First-principles data

| compound | symmetry | system | theory | relative permittivity ε_r (static, AMSET input) | effective polar optical phonon energy ħω_po [meV] |
|---|---|---|---|---|---|
| Mg2AsN3 | Cmc2_1, orthorhombic | - | phonons at Γ and the response to a field (r2SCAN) | 8.6 | 89 |
| 1T-SnSe2 | P-3m1, trigonal | temperature: 900, bands: hse06, carriers: holes, doping: 19 | phonons at Γ and the response to a field (r2SCAN+rVV10) | 16.6 | 27 |